Simulation summary

- La2CuMn3Ge4 [P-4m2]: DFT (r2SCAN) electronic DOS in a window of about ±0.4 eV centered on the Fermi energy 0.355 states/eV per atom, spin polarization near EF -23.57 %, max. atomic spin moment ms 4.009 μ_B
- HfSn2S2Se4 [C2/m], sheet, 1 layer: rev-vdW-DF2 ionisation energy 6.03 eV
- WIrRh, (010) film, about 9 Å thick (on the ordered crystal's own axes), with Ni for the outermost Ir: DFT (PBEsol) mean nearest-neighbor separation 2.562 Å, separation of the outermost nuclei along the surface normal 6.445 Å, first-neighbor distance from a substitutional site to the film's host atoms 2.550 Å
- Pb4AsI5 [C2/m, no. 12]: BLYP V/N 46.3 Å³ per atom
- Sr2MnTe2F2 [P-4m2, no. 115], Cr_Mn, 1-in-4 replacement: DFT (PBEsol) substitutional energy 0.96 eV
- (100)-oriented SrCuZnGe2 surface [P4/nmm, no. 129], 8.6 Å thick film: DFT-LDA (remark: doubtful: it includes the strain energy of another functional's geometry) γ_surf 1.16 J/m^2
- half-Heusler TaCoSn, Al_Sn, 1-in-8 replacement: optPBE-vdW substitutional energy 0.28 eV
- diplatinum silicide (Pt2Si) [I4/mmm, no. 139], Cd_Si, 1-in-8 replacement: r²SCAN+rVV10 (remark: doubtful: the cell's symmetry or starting geometry may have kept it from a lower structure) substitutional energy 2.34 eV
- Zr3Nb3C2N4 [P4mm, no. 99], Ta_Nb (site 1 of 3), 1-in-12 replacement: PET-OMAD-S (machine-learned potential) substitutional energy 0.01 eV
- SrIr2Ge2 [I4/mmm, no. 139], Pt_Ir, 1-in-10 replacement: AM05 electronic DOS in a window of about ±0.4 eV centered on the Fermi energy 0.310 states/eV per atom
- La3Li3Bi3Sb [Cc, no. 9]: DFT (PBEsol) V/N 25.3 Å³ per atom
- (001)-oriented CoPTe surface [P2_1/c, no. 14], 11.5 Å thick film: hybrid DFT (HSE06) (remark: doubtful: it includes the strain energy of another functional's geometry) γ_surf 0.91 J/m^2